Calculated properties

crystal & case & theory & remark & result \\
\hline
(101) face of alpha-cristobalite SiO$_2$ carrying 4.9 hydroxyls per square nanometre as single silanols & C atom (bonded to 3 H and C; one of 2 alike) of intact adsorbed Mg(EtCp)2, coverage 0.61 per nm² & r2SCAN+rVV10 & - & r(C-H) 1.09 Å; carbon–carbon bond length 1.53 Å; vertical offset Δz from the highest non-H atom of the pre-adsorption surface 2.7 Å \\
hydroxylated monoclinic HfO2(-111), with 2.3 terminal OH and 2.3 bridging OH per nm² & C atom (in C6H16HfN2; bonded to 3 H and C; C-C 1.53 Å) of the adsorbed product of the step O-H* + O-Hf(NEtMe)3* → (O)2Hf(NEtMe)2* + HNEtMe (earlier: Hf(NEtMe)4 binds at O-H and loses NEtMe as HNEtMe), coverage 0.76 per nm² & r2SCAN+rVV10 & the product may have lower forms & r(C-H) 1.09 Å; vertical offset Δz from the highest non-H atom of the pre-adsorption surface 2.8 Å \\
bare α-Al$_2$O$_3$ (0001) substrate & C atom (in CH3In; bonded to 3 H and In) of reacted InMe3 (split into CH3In (on O) and 2 × CH3 (on Al)), coverage 0.73 per nm² & r2SCAN+rVV10 & other products may be lower & r(C-H) 1.09 Å; r(C-In) 2.12 Å; vertical offset Δz from the highest non-H atom of the pre-adsorption surface 3.3 Å \\
diamond cubic silicon & carbon–hydrogen complex ($\mathrm{C_{Si}}$–$\mathrm{H_{i}}$), charge +1, C3v symmetry & RPBE at r2SCAN's lattice & - & defect bond length d_C-H in the 64-site supercell 1.119 Å \\
(0001) face of ruthenium with 25% of its hcp hollows filled by oxygen in a 2×2 superstructure & C atom (in C9H15Pt; bonded to 3 H and Pt; one of 3 alike) of the adsorbed product of the step Pt(MeCp)Me3 → C9H15Pt* + H* (Pt(MeCp)Me3 dissociates at a C-H bond of the ring's methyl), coverage 0.99 per nm² & r2SCAN+rVV10 & the product may have lower forms & r(C-H) 1.09 Å; r(C-Pt) 2.05 Å; vertical offset Δz from the highest non-H atom of the pre-adsorption surface 4.5 Å \\
Mo(110) with half a monolayer of O adsorbed at three-fold hollows in a (2×1) pattern & C atom (bonded to 3 H and O; C-O 1.40 Å; one of 2 alike) of intact adsorbed Hf(OMe)4, coverage 0.89 per nm² & r2SCAN+rVV10 & - & r(C-H) 1.09 Å; vertical offset Δz from the highest non-H atom of the pre-adsorption surface 3.3 Å \\